DFT results

At the r2SCAN+rVV10 level, Sr₂Hg₂Nb₃O₁₀ (I4/mmm) shows a contrast of the reflectance between polarisations at 633 nm of 12 points.

At the Boltzmann equation in the hybrid HSE06 level, calciotantite (CaTa₄O₁₁) shows a share of the lattice thermal conductivity that is tunnelling between modes at 300 K by the Boltzmann equation in HSE06 of 29.17 %, a ratio of the lattice thermal conductivity in HSE06 at 300 K in the best direction to that in the worst of 1.7, a lattice thermal conductivity in HSE06 at 300 K in the worst direction of 1.84 W/(m K), a mean width of the phonons, as a share of their frequency, in HSE06 at 300 K of 4.0 % and a mean lattice thermal conductivity at 300 K by the Boltzmann equation in HSE06 of 2.30 W/(m K).